First-principles data

Q: What does r2SCAN molecular dynamics give for the recoil ejection of Al from the surface of O/Al(110) at a coverage of 8.9 atoms/nm² (kick along the outward normal to Al, 2 Al-Al and 4 Al-O bonds to the surface, 0.49 Å below the highest atom, 0.90 nm² cell at 0 K, one trajectory at 15.51 eV recoil)?
A: The maximum attractive force on the departing Al atom is 5.08 eV/Å, the Al rise at F_max is 1.61 angstrom, the polar emission angle as the Al comes clear of the surface is 11 deg, the lateral kinetic energy of the Al atom as it clears the surface is 0.07 eV, the kinetic energy of the substrate when Al clears the surface is 2.94 eV and the largest slab-atom displacement at the moment the ejected Al comes clear is 1.37 angstrom.